Calculated properties

formula	space group	case	functional	remark	result
Rh-Al compound RhAl	Pm-3m	chromium dopant on an aluminum site	r²SCAN	not checked against measurements	solution energy of Cr relative to bulk Cr and bulk Al 1.85 eV
bare w-ZnO(10-10)	-	ordered monolayer of the phosphonic acid C11H23O3P (R-PO(OH)2 → RPO3H* + H*, R = undec-10-enyl, H* on a surface anion), areal density 2.98 nm⁻², 1-molecule supercell	r2SCAN+rVV10 on rev-vdW-DF2 geometries	this kind of calculation missed its lab check; such changes were mostly too negative	coating-induced vacuum level shift without band bending -0.36 eV
4H-SiC	P63mc	O on C's site next to interstitial H, 4H polytype, charge -1, on the C site with 4 Si at 1.89 Å, atom: Si with 1 H at 1.63 Å, 1 O at 1.70 Å and 3 C at 1.86 to 1.94 Å, 1.6 Å from the defect	HSE06 ΔSCF on r2SCAN geometries	such values missed their lab check; the frozen core may make Si's shifts 10 to 20% too large	Si 2p core-level shift relative to the same site in the perfect crystal 0.03 eV; Si 2p core-level binding energy shift relative to the average over Si sites in the perfect crystal 0.05 eV
amorphous gallium zinc oxide with an atomic Ga:Zn ratio of 1:2	-	O atom (bonded to 4 Zn; to 5 Zn without the defect; 2.89 Å from the defect) at an O vacancy (charge +2; the missing O was bonded to 1 Ga and 3 Zn; nearest metals Ga at 2.1 Å, Zn at 2.4 Å, Zn at 2.4 Å, Zn at 2.6 Å and Zn at 3.3 Å)	r²SCAN	not checked against measurements; a learned potential made the glass; includes a lasting rearrangement of the glass; without the cell's charged background, about 0.2 eV higher per unit of positive charge; with the core hole its sign may differ	initial-state O 1s core-level binding energy shift relative to the O average in the defect-free film 0.03 eV; initial-state chemical shift of the O 1s XPS binding energy from the same atom's defect-free value -0.23 eV
hydroxylated α-cristobalite SiO2(101) (single silanols, 4.9 OH/nm²)	-	reaction O-SnCl3* + NH3 → O-SnCl2(NH2)* + HCl (co-reactant's ligand exchange; following O-H* + SnCl4 → O-SnCl3* + HCl; the grafted Sn is bonded to one O of the surface), simulation cell of area 1.63 nm²	r2SCAN+rVV10	so low a frequency is only rough	saddle-point imaginary-mode frequency (lower bound) 49 cm^-1
polar Pca2₁ HfO2 with cation-site fractions of 9.38% Y and 9.38% V	-	no applied stress, one SQS realization with cell contents Hf26Y3V3O64	r2SCAN+rVV10	the cell is held, and may deform if free; linear only in small fields; functionals disagree widely	one third of the trace of the static dielectric tensor at fixed strain 46.5; κ along the long axis a (static, fixed strain) 40.9; low-frequency dielectric constant along [010], clamped cell 42.5; low-frequency dielectric constant along [001], the polar axis, at constant strain 56.2
I atom transfer from adsorbed MoOI4 to the Si-terminated Mo5Si3(110) surface, leaving MoOI3*	-	-	RPBE//rev-vdW-DF2	-	activation energy from the adsorbed reactant 0.06 eV; energy of the activated complex relative to the reactant in the gas phase -2.30 eV
hexagonal close-packed Ti	-	nickel-vacancy complex, lowest-energy structure on the migration pathway	RPBE	a rival form or path lies close; the same calculation in PBEsol missed its lab check	lowest eigenvalue of the elastic dipole tensor (positive for lattice expansion) -13.1 eV; second-largest principal component of the elastic dipole tensor (positive if the defect expands the lattice) -10.6 eV; largest principal value of the elastic dipole tensor (positive for lattice expansion) -6.1 eV
monoclinic Ga2O3	-	complex of an oxygen-site vacancy and an aluminum dopant on a gallium site, with the Ga site 6-coordinated by O (⟨d⟩ = 2.00 Å) and the O site 4-coordinated by Ga (⟨d⟩ = 2.01 Å), net spin moment 0 μ_B at q = +2, 1 μ_B at q = +1, q = +1 metastable	r²SCAN	one charge is never the lowest (negative U); it has rearranged away from the named sites; the pair isn't bound at some charges; from an extrapolated curve; such barriers missed their lab check, and real ones can be far lower	classical thermal barrier for electron capture from the 1D configuration-coordinate model, starting charge state +2 0.13 eV; Marcus-theory energy barrier to electron capture, initial charge +2 0.15 eV
H loss from SiH2N(C(CH3)(NCH3))(CH3)* to give SiHN(C(CH3)(NCH3))(CH3)* + H* on the Co/Si-terminated (110) facet of CoSi2	-	-	harmonic transition-state theory on RPBE//rev-vdW-DF2	-	log10 of the rate constant of the forward reaction in s⁻¹ at 200 °C 12.2; log10 of the rate constant of the forward reaction in s⁻¹ at 300 °C 12.4; log10 of the rate constant of the forward reaction in s⁻¹ at 400 °C 12.5; base-10 logarithm of the per-site reverse rate constant in s⁻¹ at 300 °C and unit coverages 12.5
P diffusion along the Σ5 (310)[001] symmetric tilt grain boundary in bcc Mo	-	-	r²SCAN	this method missed its lab check	activation energy Q for diffusion parallel to [001], incl. any defect formation 1.83 eV; activation energy Q for diffusion parallel to [1-30], incl. any defect formation 1.83 eV; activation energy in the easiest direction minus the bulk value -2.21 eV; activation energy in the easiest direction minus the bulk value, plus the segregation energy -3.82 eV
V_In near the Al2O3/In-terminated InP(001) interface	-	6.5 Å into the InP from interface 1, the upper cation-terminated (001) face of InP against Al2O3, at a site bonded to 4 P, Fermi level at the VBM of InP, against tetragonal In	HSE06	one site in one model; a hybrid's energy for a metal is a doubtful reference; not checked against measurements	defect formation energy in charge state -2 5.96 eV; defect formation energy in charge state -3 6.98 eV
amorphous indium zinc oxide with an atomic In:Zn ratio of 5:1	-	In atom (bonded to 5 O; 3.64 Å from the defect) at an O vacancy (charge +2; the missing O was bonded to 3 In; nearest metals In at 1.9 Å, In at 2.1 Å, In at 3.0 Å, In at 3.6 Å and In at 3.7 Å)	r²SCAN	not checked against measurements; a learned potential made the glass; includes a lasting rearrangement of the glass; without the cell's charged background, about 0.2 eV higher per unit of positive charge; with the core hole its sign may differ	initial-state In 1s core-level binding energy shift relative to the In average in the defect-free film 0.46 eV; initial-state chemical shift of the In 1s XPS binding energy from the same atom's defect-free value 0.13 eV
a-In–Ga–Zn–O with cation ratio In:Ga:Zn = 3:1:1	-	O atom (bonded to 1 In and 2 Ga; to 2 In and 2 Ga without the defect; 3.68 Å from the defect) at an O vacancy (charge 0; the missing O was bonded to 2 In and 2 Zn; nearest metals Zn at 1.4 Å, Zn at 1.5 Å, In at 2.4 Å, In at 2.6 Å and Zn at 3.6 Å)	r²SCAN	not checked against measurements; a learned potential made the glass; with the core hole its sign may differ	initial-state O 1s core-level binding energy shift relative to the O average in the defect-free film 0.55 eV; initial-state chemical shift of the O 1s XPS binding energy from the same atom's defect-free value -0.01 eV
fluorinated monoclinic HfO2(-111), with 18.3 F per nm²	-	ligand transfer F* + CCl4 → Cl* + CFCl3, which hands Cl to a top Hf atom (originally bonded to 5 F and 3 O), 1.31 nm² cell	transition-state theory on RPBE//r2SCAN+rVV10	r2SCAN+rVV10 missed its lab check on barriers; a lower path may exist; the starting site has a lower form; the surface is metastable, as it has a lower form	log10 of the rate of passing over the activation barrier in s⁻¹ per available site, gas reactant at 1 Torr, 150 °C -23.1; log10 of the rate of passing over the activation barrier in s⁻¹ per available site, gas reactant at 1 Torr, 250 °C -18.3; log10 of the rate of passing over the activation barrier in s⁻¹ per available site, gas reactant at 1 Torr, 350 °C -15.1
a-In–Ga–Zn–O with cation ratio In:Ga:Zn = 4:1:1	-	O atom (bonded to 3 In; 2.88 Å from the defect) at interstitial H (charge +1; as a hydroxyl; nearest metals In at 2.5 Å, Zn at 2.5 Å, In at 2.6 Å, In at 2.8 Å and In at 3.0 Å)	HSE06 on r2SCAN geometries	such values missed their lab check; a learned potential made the glass	NQCC C_Q for ¹⁷O 5.92 MHz
interstitial oxygen near the interface between amorphous HfO2 and the underlying amorphous In2O3	-	1.7 Å into the amorphous HfO2 from interface 2, bonded to 2 In + 1 O at charge +2, bonded to 2 Hf + 1 In at charge -2, Fermi level at the VBM of amorphous In2O3, against O2 molecules	r²SCAN	one site in one model; not converged with the cell's size; not checked against measurements	defect formation energy in charge state 0 0.66 eV
gaseous Ti(OMe)4(AsH3)⁺	-	doublet, in loosely held pieces, cation of: (arsine)tetramethoxotitanium	ωB97X-D3(BJ)	-	net atomic charge of titanium in the Hirshfeld scheme 0.71 e; Hirshfeld spin population on the Ti atom 0.00
the reaction Al(dmap)(CH3)2* → Al(CH3)2* + dmap* on Cu(111)	-	dmap: 1-dimethylamino-2-propoxide	harmonic transition-state theory on r2SCAN+rVV10//rev-vdW-DF2	the same calculation in rev-vdW-DF2 missed its lab check on barriers; DFT didn't follow the whole path	log10 of the rate constant of the forward reaction in s⁻¹ at 200 °C 3.6; log10 of the rate constant of the forward reaction in s⁻¹ at 300 °C 5.2; log10 of the rate constant of the forward reaction in s⁻¹ at 400 °C 6.4; base-10 logarithm of the per-site reverse rate constant in s⁻¹ at 300 °C and unit coverages 8.8; reactive sticking coefficient at 300 °C (log10) -2.1
Pca2₁ Hf0.25Zr0.75O2 with 6.25% Ti on the cation sites	-	zero stress, single Zr23Hf7Ti2O64 SQS cell, homogeneous polarization switching with polar and spacer layers interchanged	r2SCAN+rVV10	this method missed its lab check; another path to the same state is lower; real films switch at far lower fields	E_c,int from the path's maximum slope, forward direction 13.2 MV/cm; intrinsic switching field from the maximum slope of the energy path, backward 13.4 MV/cm
S substituting for Co at the coincidence interface of B20 CoSi(001) with bcc Ta(110)	-	substituting on the most open Co site, one solute atom per 1.15 nm², matched at 6:15 surface cells, rotated by 1°, Ta strained by 2.7% and -3.2%	r²SCAN	not checked against measurements; an idealized interface, with no sites tried inside the Ta; r2SCAN probably overstates its magnetism; a lower, rearranged form isn't counted; the host has moments that may be an artifact; the interface was relaxed in a higher electronic state; the solute relaxes over 1 Å off that site	bulk-to-segregation-site energy difference for the solute, substitutional in bulk CoSi as reference (negative = exothermic segregation) -3.68 eV
amorphous gallium zinc oxide with an atomic Ga:Zn ratio of 2:1	-	Ga atom (neighbours O at 1.78, 1.87, 1.94 and 1.95 Å; nearest metal Ga at 2.84 Å; 3.63 Å from the defect) at an O vacancy (charge +2; the missing O was bonded to 3 Ga; nearest metals Ga at 2.3 Å, Ga at 2.4 Å, Ga at 2.7 Å, Zn at 2.9 Å and Ga at 3.1 Å)	LAK ΔSCF on r2SCAN geometries	not checked against measurements; a learned potential made the glass; includes a lasting rearrangement of the glass; without the cell's charged background, about 0.2 eV higher per unit of positive charge	Ga 2p core-level binding energy shift relative to the Ga average in the defect-free film 1.11 eV
reaction CoCp2* → Co(cyclo[CCHCHCHCH])(Cp)* + H* on Co/Si-terminated CoSi(100) precovered with 1.9 (Cp) per nm²	-	A = 1.56 nm²	r2SCAN+rVV10//rev-vdW-DF2	the same calculation in rev-vdW-DF2 missed its lab check on clean surfaces' barriers; the slab's lower magnetic state isn't used	change in apparent activation energy relative to the clean surface, both measured from the gas phase 0.04 eV
magnesium oxide (MgO)	Fm-3m	complex of a fluorine dopant on an oxygen site and a boron dopant on a magnesium site, charge +1, spin 1/2, about Cs symmetry, nucleus: O with 1 B at 1.53 Å and 5 Mg at 2.09 to 2.40 Å, 1.53 Å from the atom with the most spin, mean of 2 alike	HSE06	-	oxygen-17 hyperfine interaction tensor eigenvalue closest to zero -62.5 MHz; ¹⁷O principal hyperfine coupling constant (middle by magnitude) -63.0 MHz; ¹⁷O principal hyperfine coupling constant (largest in magnitude) -84.8 MHz; core spin-polarisation contribution to A_iso(¹⁷O) 3.89 MHz